First-principles data

[r²SCAN on HSE06 geometries] alpha-quartz SiO2, Mg_Si–Na_i complex, charge 0, spin 1/2, about C1 symmetry, nucleus: O with 2 Si at 1.62 Å, 2.6 Å from the atom with the most spin (remark: in a test radical the isotropic part was over 25% off the all-electron value): isotropic ¹⁷O hyperfine coupling a = -11.2 MHz, axial ¹⁷O hyperfine coupling b (A∥ = a + 2b) = -7.56 MHz
[HSE06] α-Al2O3, C_Al–F_O complex, charge +1, spin 1/2, about C1 symmetry, nucleus: O with 1 C at 1.40 Å and 3 Al at 1.98 to 2.19 Å, 1.4 Å from the atom with the most spin: isotropic ¹⁷O hyperfine coupling a = -16.5 MHz, axial ¹⁷O hyperfine coupling b (A∥ = a + 2b) = -13.2 MHz, quadrupole coupling eQVzz/h of ¹⁷O = -8.98 MHz, field-gradient asymmetry η = 0.29, net spin on the atom (in its Voronoi cell) = 0.065 electrons, net s spin on the atom (in its PAW sphere) = 0.002 electrons
[r²SCAN on HSE06 geometries] antiferrodistortive TiSrO3, Ag_Ti, charge -1, spin 1, about C1 symmetry, nucleus: O with 2 Ti at 1.93 to 1.98 Å and 2 Sr at 2.61 to 2.67 Å, 5.85 Å from the atom with the most spin, mean of 2 alike (remark: some of the distortion may be the host's own; in a test radical the isotropic part was over 25% off the all-electron value): isotropic ¹⁷O hyperfine coupling a = -3.30 MHz, axial ¹⁷O hyperfine coupling b (A∥ = a + 2b) = -1.18 MHz
[DD-PBE0 on HSE06 geometries] monoclinic HfO2 (space group P2_1/c), Zr_Hf–O_i complex, charge +1, spin 1/2, about C1 symmetry, nucleus: O with 2 Hf at 2.06 to 2.13 Å, 1 Zr at 2.10 Å and 1 O at 2.20 Å, 2.2 Å from the atom with the most spin (remark: this charge is never the stable one): isotropic ¹⁷O hyperfine coupling a = -31.8 MHz, axial ¹⁷O hyperfine coupling b (A∥ = a + 2b) = -33.1 MHz, quadrupole coupling eQVzz/h of ¹⁷O = -2.12 MHz, net spin on the atom (in its Voronoi cell) = 0.195 electrons
[HSE06] A-type La2O3, Ge_La–Ge_La complex, charge +1, spin 1/2, about C1 symmetry, nucleus: O with 5 La at 2.42 to 2.82 Å, 3.31 Å from the atom with the most spin, mean of 2 alike (remark: this charge is never the stable one): isotropic ¹⁷O hyperfine coupling a = -10.2 MHz, axial ¹⁷O hyperfine coupling b (A∥ = a + 2b) = -3.70 MHz, quadrupole coupling eQVzz/h of ¹⁷O = 1.24 MHz, field-gradient asymmetry η = 0.16, net spin on the atom (in its Voronoi cell) = 0.030 electrons, net s spin on the atom (in its PAW sphere) = 0.001 electrons
[HSE06] zircon-type HfSiO4, Mn_Hf, charge 0, spin 3/2, about C2v symmetry, nucleus: O with 1 Si at 1.64 Å, 1 Mn at 1.91 Å and 1 Hf at 2.19 Å, 1.91 Å from the atom with the most spin, mean of 2 alike: isotropic ¹⁷O hyperfine coupling a = 2.23 MHz, axial ¹⁷O hyperfine coupling b (A∥ = a + 2b) = 5.83 MHz, quadrupole coupling eQVzz/h of ¹⁷O = 5.82 MHz, field-gradient asymmetry η = 0.89, net spin on the atom (in its Voronoi cell) = -0.075 electrons, net s spin on the atom (in its PAW sphere) = -0.002 electrons
[HSE06] ZrHfO4 (space group Pc), Ta_Hf–H_i complex, polar orthorhombic phase, Hf and Zr in alternate (001) planes, charge -1, spin 1/2, about C1 symmetry, nucleus: O with 2 Zr at 2.05 to 2.16 Å, 1 Hf at 2.06 Å and 1 Ta at 2.75 Å, 2.75 Å from the atom with the most spin: isotropic ¹⁷O hyperfine coupling a = -10.1 MHz, axial ¹⁷O hyperfine coupling b (A∥ = a + 2b) = -0.83 MHz, quadrupole coupling eQVzz/h of ¹⁷O = -1.07 MHz, field-gradient asymmetry η = 0.89, net spin on the atom (in its Voronoi cell) = 0.011 electrons, net s spin on the atom (in its PAW sphere) = 0.001 electrons
[PBEsol on HSE06 geometries] rutile GeO2, Ag_Ge, charge 0, spin 1/2, about D2h symmetry, nucleus: O with 2 Ge at 1.82 Å and 1 Ag at 2.05 Å, 2.05 Å from the atom with the most spin, mean of 2 alike: isotropic ¹⁷O hyperfine coupling a = -105 MHz, axial ¹⁷O hyperfine coupling b (A∥ = a + 2b) = -26.9 MHz, quadrupole coupling eQVzz/h of ¹⁷O = 8.33 MHz, net spin on the atom (in its Voronoi cell) = 0.168 electrons